Calculated properties

r2SCAN run on Na2TeO3 (sodium tellurite) (P2_1/c, #14), (012) slab finished: specific surface energy = 0.30 J/m²
HSE06 run on hexagonal GaInO3 finished: theoretical minimum direct band gap = 3.58 eV, theoretical E_g^SOC = 3.34 eV [experiment: GaInO3 (β-Ga2O3 type, C2/m): band gap = 3.3 eV (approximate)]
r2SCAN run on DyAgHg intermetallic (P6_3/mmc, #194) finished: E_f = -0.42 eV per atom
r2SCAN run on nickel vanadium oxide Ni2V4O9 (Cc, #9) finished: density = 5.31 g/cc, signed distance to the hull of all other phases (positive above) = 27 meV atom⁻¹, E_coh = 5.83 eV per atom
r2SCAN+U run on scandium chromium oxide ScCrO4 (Cmmm, #65) finished: shear elastic modulus = 95 GPa, E = 247 GPa
r2SCAN run on RuAs12O20 (I23, #197) finished: energy separation to the next conduction band at the CBM = 0.19 eV, minimum VB1–VB2 splitting over states near the VBM = 0.00 eV, hole effective mass in the lightest direction = 3.50 m0, hole effective mass in the heaviest direction = 3.50 m0, depth of the highest opposite-spin valence state below the valence band maximum = 0.00 eV, VB1–VB2 splitting at the VBM = 0.00 eV
r2SCAN run on copper magnesium gallium sulfide CuMg2GaS4 (Pmn2_1, #31) finished: volume per atom = 20.6 Å3/atom
rev-vdW-DF2 run on Sb4PTe7 (P-3m1, #164) finished: density = 6.30 g/cc, signed distance to the hull of all other phases (positive above) = 74 meV atom⁻¹, DOS at the Fermi level = 0.48 per eV per atom
HSE06 run on Ta2Nd2O7Cl2 (C2/m, #12) (remark: 4f levels left out) finished: theoretical minimum direct band gap = 4.69 eV
HSE06 run on K2NiP2 (Cmcm) finished: E_f = -0.57 eV per atom
r2SCAN+rVV10 run on magnesium beryllium telluride MgBe2Te3 (Cmc2_1, #36), (010) slab finished: specific surface energy = 0.47 J/m²
HSE06 run on ZrHfSeS5 (Pm, #6) finished: theoretical band gap = 1.77 eV